Simulation summary

a shorted capacitor of polar (Pca21) HfO2 (001) between W(110) electrodes (8 cation planes thick, bcc W strained to fit the film, abrupt single-domain model, polarization counted from cubic fluorite, with 1/2 O removed for each outermost cation at its top interface, polarized away from the top interface) was studied in HSE06 band edges on the r²SCAN+rVV10 line-up (remark: this method missed its lab check), where its Schottky barrier for electrons Φ<sub>Bn</sub> (P away from the contact) equals 2.28 eV, its φ<sub>Bn</sub> at the interface where P points from the film into the electrode equals 2.83 eV, its depth of the valence-band maximum below the electrode Fermi level (P away from the interface) equals 3.88 eV and its hole Schottky barrier height with polarization pointing toward the interface equals 3.34 eV. a shorted capacitor of wurtzite Al0.67Sc0.33N (0001) on Al(111) and under Ru(0001) (8 cation planes thick, ordered alloy with zigzag chains of the rarer cation, fcc Al and hcp Ru strained to fit the film, abrupt single-domain model, polarized toward the top interface) was studied in HSE06 band edges on the r²SCAN+rVV10 line-up (remark: this method missed its lab check; an electrode reconstructed), where its Schottky barrier for electrons Φ<sub>Bn</sub> (P away from the contact) equals 1.44 eV, its φ<sub>Bn</sub> at the interface where P points from the film into the electrode equals 2.18 eV, its depth of the valence-band maximum below the electrode Fermi level (P away from the interface) equals 2.92 eV and its hole Schottky barrier height with polarization pointing toward the interface equals 2.17 eV. a shorted capacitor of tetragonal (P42/nmc) Hf0.5Zr0.5O2 (100) between Ru(0001) electrodes (8 cation planes thick, ordered alloy, clamped to the polar phase's lattice, pseudocubic indices, fourfold axis in the plane along the polar phase's long axis, hcp Ru strained to fit the film, abrupt single-domain model) was studied in RPBE on r²SCAN+rVV10 geometries (remark: the same calculation in HSE06 missed its lab check; the electrode is strained by up to 5.9%), where its electron injection barrier (average of top and bottom contacts) equals 1.66 eV and its hole injection barrier averaged over the top and bottom electrodes equals 2.70 eV. the short-circuited Ru(0001)/Pca2_1-ZrO<sub>2</sub>(111)/Ru(0001) heterostructure (monodomain layer 8 cation planes thick, abrupt junctions, hcp Ru strained to be commensurate with it, P taken as the difference from cubic fluorite) was studied in PBEsol on r²SCAN+rVV10 geometries (remark: the same calculation in HSE06 missed its lab check), where its Schottky barrier for electrons Φ<sub>Bn</sub> (P away from the contact) equals 1.38 eV, its φ<sub>Bn</sub> at the interface where P points from the film into the electrode equals 1.61 eV, its depth of the valence-band maximum below the electrode Fermi level (P away from the interface) equals 2.44 eV and its hole Schottky barrier height with polarization pointing toward the interface equals 2.21 eV. the short-circuited W(110)/Pca2_1-ZrO<sub>2</sub>(001)/W(110) heterostructure (8 cation planes thick, bcc W strained to fit the film, abrupt single-domain model, polarization counted from cubic fluorite, with 1/2 O removed for each outermost cation at its top interface, polarized toward the top interface) was studied in RPBE on r²SCAN+rVV10 geometries (remark: the same calculation in HSE06 missed its lab check), where its Schottky barrier for electrons Φ<sub>Bn</sub> (P away from the contact) equals 1.33 eV, its φ<sub>Bn</sub> at the interface where P points from the film into the electrode equals 1.17 eV, its depth of the valence-band maximum below the electrode Fermi level (P away from the interface) equals 2.63 eV and its hole Schottky barrier height with polarization pointing toward the interface equals 2.79 eV. a short-circuited Ir(001)/Hf<sub>0.5</sub>Zr<sub>0.5</sub>O<sub>2</sub>(001)/Ir(001) capacitor with the film in the ferroelectric Pca2_1 phase (idealized single-domain stack with sharp interfaces, ordered alloy film of 8 cation planes, its in-plane lattice imposed on cubic close-packed Ir, polarization taken as the change from cubic fluorite) was studied in RPBE on r²SCAN+rVV10 geometries (remark: the same calculation in HSE06 missed its lab check; the electrode is strained by up to 7.4%; an electrode reconstructed), where its Schottky barrier for electrons Φ<sub>Bn</sub> (P away from the contact) equals 1.91 eV, its φ<sub>Bn</sub> at the interface where P points from the film into the electrode equals 2.71 eV, its depth of the valence-band maximum below the electrode Fermi level (P away from the interface) equals 2.24 eV and its hole Schottky barrier height with polarization pointing toward the interface equals 1.44 eV. a shorted capacitor of polar (Pca21) Hf0.5Zr0.5O2 (001) on Ti-ended TiN(111) and under Au(111) (8 cation planes thick, ordered alloy, rock-salt TiN and fcc Au strained to fit the film, abrupt single-domain model, polarization counted from cubic fluorite, polarized away from the top interface) was studied in HSE06 band edges on the r²SCAN+rVV10 line-up (remark: this method missed its lab check; the film became distorted at an interface), where its Schottky barrier for electrons Φ<sub>Bn</sub> (P away from the contact) equals 2.76 eV, its φ<sub>Bn</sub> at the interface where P points from the film into the electrode equals 0.82 eV, its depth of the valence-band maximum below the electrode Fermi level (P away from the interface) equals 3.03 eV and its hole Schottky barrier height with polarization pointing toward the interface equals 4.96 eV. Within PBEsol on r²SCAN+rVV10 geometries, a shorted capacitor of wurtzite Ga0.67Sc0.33N (0001) between W(110) electrodes (8 cation planes thick, ordered alloy with zigzag chains of the rarer cation, bcc W strained to fit the film, single domain) (remark: the same calculation in HSE06 missed its lab check; an interface reacted) is found to have a Schottky barrier for electrons Φ<sub>Bn</sub> (P away from the contact) of 0.90 eV, a φ<sub>Bn</sub> at the interface where P points from the film into the electrode of 1.53 eV, a depth of the valence-band maximum below the electrode Fermi level (P away from the interface) of 2.13 eV and a hole Schottky barrier height with polarization pointing toward the interface of 1.51 eV. a shorted capacitor of tetragonal (P4mm) PbZr0.5Ti0.5O3 (001) between Rh(001) electrodes (17 cation planes thick, ending in PbO, ordered alloy, fcc Rh strained to fit the film, single domain) was studied in PBEsol with a finer k-mesh on r²SCAN+rVV10 geometries (remark: the same calculation in HSE06 missed its lab check; the electrode is strained by up to 6.0%; an interface reacted), where its Schottky barrier for electrons Φ<sub>Bn</sub> (P away from the contact) equals 1.02 eV, its φ<sub>Bn</sub> at the interface where P points from the film into the electrode equals 1.06 eV, its depth of the valence-band maximum below the electrode Fermi level (P away from the interface) equals 1.37 eV and its hole Schottky barrier height with polarization pointing toward the interface equals 1.33 eV. a shorted capacitor of polar (Pca21) Hf0.5Zr0.5O2 (001) on Ti-ended TiN(111) and under RuAl(110) (8 cation planes thick, ordered alloy, rock-salt TiN and CsCl-type RuAl strained to fit the film, abrupt single-domain model, polarization counted from cubic fluorite, polarized away from the top interface) was studied in PBEsol with a finer k-mesh on r²SCAN+rVV10 geometries (remark: the same calculation in HSE06 missed its lab check; the film became distorted at an interface), where its Schottky barrier for electrons Φ<sub>Bn</sub> (P away from the contact) equals 1.30 eV, its φ<sub>Bn</sub> at the interface where P points from the film into the electrode equals 0.28 eV, its depth of the valence-band maximum below the electrode Fermi level (P away from the interface) equals 2.69 eV and its hole Schottky barrier height with polarization pointing toward the interface equals 3.71 eV. Within PBEsol on r²SCAN+rVV10 geometries, an IrO<sub>2</sub>(101)/PbZr<sub>0.5</sub>Ti<sub>0.5</sub>O<sub>3</sub>(001)/IrO<sub>2</sub>(101) capacitor (P4mm film, O-terminated electrodes) under short-circuit conditions (11 cation planes thick, ending in PbO, ordered alloy, rutile IrO2 strained to fit the film, single domain) (remark: the same calculation in HSE06 missed its lab check; the electrode is strained by up to 5.9%; an interface reacted) is found to have a Schottky barrier for electrons Φ<sub>Bn</sub> (P away from the contact) of 1.44 eV, a φ<sub>Bn</sub> at the interface where P points from the film into the electrode of 1.01 eV, a depth of the valence-band maximum below the electrode Fermi level (P away from the interface) of 0.96 eV and a hole Schottky barrier height with polarization pointing toward the interface of 1.38 eV. the short-circuited W(110)/Pca2_1-Hf<sub>0.5</sub>Zr<sub>0.5</sub>O<sub>2</sub>(001)/W(110) heterostructure (single-domain ordered alloy film of 8 cation planes, atomically sharp contacts to bcc tungsten strained to match it, P with respect to cubic fluorite, 1/2 additional fluorine per outermost cation at the upper contact, polarized toward that contact) was studied in PBEsol with a finer k-mesh on r²SCAN+rVV10 geometries (remark: the same calculation in HSE06 missed its lab check), where its φ<sub>Bn</sub> at the interface where P points from the film into the electrode equals 1.89 eV. the Pt(111)/w-Al<sub>0.67</sub>Sc<sub>0.33</sub>N(0001)/Pt(111) capacitor in short circuit (8 cation planes thick, ordered alloy with zigzag chains of the rarer cation, fcc Pt strained to fit the film, abrupt single-domain model, with Ga in place of all the outermost cations at its top interface, polarized toward the top interface) was studied in spin-polarized r²SCAN+rVV10 on geometries relaxed without spin (remark: the same calculation in HSE06 missed its lab check), where its Schottky barrier for electrons Φ<sub>Bn</sub> (P away from the contact) equals 1.79 eV, its φ<sub>Bn</sub> at the interface where P points from the film into the electrode equals 2.29 eV, its depth of the valence-band maximum below the electrode Fermi level (P away from the interface) equals 1.50 eV and its hole Schottky barrier height with polarization pointing toward the interface equals 1.00 eV. Within TASK on r²SCAN+rVV10 geometries, a shorted capacitor of polar (Pca21) Hf0.5Zr0.5O2 (001) between Mo(110) electrodes (8 cation planes thick, ordered alloy, bcc Mo strained to fit the film, abrupt single-domain model, polarization counted from cubic fluorite, with Ti in place of the metal of the electrode's first plane at its top interface, polarized toward the top interface) (remark: the same calculation in HSE06 missed its lab check; a band edge is near the Fermi level in r2SCAN+rVV10, so carriers may spill into the film; electrons in the film probably pin an interface's barrier) is found to have a Schottky barrier for electrons Φ<sub>Bn</sub> (P away from the contact) of 1.74 eV, a φ<sub>Bn</sub> at the interface where P points from the film into the electrode of 0.40 eV, a depth of the valence-band maximum below the electrode Fermi level (P away from the interface) of 3.57 eV and a hole Schottky barrier height with polarization pointing toward the interface of 4.91 eV. a shorted capacitor of wurtzite ZnO (0001) between Ti(0001) electrodes (8 cation planes thick, hcp Ti strained to fit the film, single domain) was studied in r²SCAN+rVV10 (remark: the same calculation in HSE06 missed its lab check; an electrode reconstructed; an interface reacted; carriers spilled into the film in r2SCAN+rVV10, so barriers and fields reflect a pinned band edge, not the interface), where its Schottky barrier for electrons Φ<sub>Bn</sub> (P away from the contact) equals -0.88 eV, its φ<sub>Bn</sub> at the interface where P points from the film into the electrode equals -0.19 eV, its depth of the valence-band maximum below the electrode Fermi level (P away from the interface) equals 2.06 eV and its hole Schottky barrier height with polarization pointing toward the interface equals 1.37 eV. a shorted capacitor of polar (Pca21) Hf0.5Zr0.5O2 (001) on Ti-ended TiN(111) and under Nb-ended NbN(111) (8 cation planes thick, ordered alloy, rock-salt TiN and rock-salt NbN strained to fit the film, abrupt single-domain model, polarization counted from cubic fluorite, polarized toward the top interface) was studied in PBEsol with a finer k-mesh on r²SCAN+rVV10 geometries (remark: the same calculation in HSE06 missed its lab check; an electrode reconstructed; a band edge may be pinned at the Fermi level; electrons in the film probably pin an interface's barrier), where its Schottky barrier for electrons Φ<sub>Bn</sub> (P away from the contact) equals 0.68 eV, its φ<sub>Bn</sub> at the interface where P points from the film into the electrode equals 0.31 eV, its depth of the valence-band maximum below the electrode Fermi level (P away from the interface) equals 3.34 eV and its hole Schottky barrier height with polarization pointing toward the interface equals 3.72 eV.